Formula & Symmetry & System & Functional & Remark & net magnetic moment μ [μ_B/atom] & experiment \\
\hline
Co & Fm$\bar{3}$m, No. 225 & ferromagnetic & LDA & - & 1.6 & Co (fcc, Fm-3m): saturation moment per atom = 1.7 μB (bulk phase value) \\
VNiSi & F-43m & +3.38% shear strain between [001] and [110] & PBE & - & 0.3 & - \\
PbV$_{3}$O$_{4}$F$_{6}$ & Fm$\bar{3}$m, No. 225 & - & PBE+U & - & 0.2 & - \\
PdMn & P4/mmm, No. 123 & same cell size and shape as NiMn & r2SCAN+rVV10 & - & 2.2 & - \\
Fe$_{3}$P$_{2}$O$_{10}$ & C2/m, No. 12 & +2% strain along [100], no Poisson relaxation & PBE & - & 0.8 & - \\
CoPt$_{2}$Ni & Cmmm, No. 65 & - & optB86b-vdW & not the ground state & 0.0 & - \\
TiMnS$_{4}$ & P2$_{1}$/c, No. 14 & - & LDA & - & 0.2 & - \\
Fe$_{2}$O$_{3}$ & R$\bar{3}$c, No. 167 & +1.5% isotropic strain within the (10$\bar{1}$0) plane & PBE & - & 0.4 & unstrained Fe2O3 (γ (cubic, spinel type), Fd-3m): saturation moment per atom = 0.478 μB (at saturation) \\